DFT results

- V_O–2H complex near the a-Al2O3/bixbyite In2O3(001) interface, in bixbyite In2O3, 4.7 Å from interface 1: hybrid DFT (HSE06) (remark: one site in one model; shallow levels aren't counted; the passivant doesn't stay bonded at the defect) most stable charge state for E_F at the bixbyite In2O3 VBM 4 e, lowest-energy charge state when the Fermi level lies at the conduction band edge of bixbyite In2O3 2 e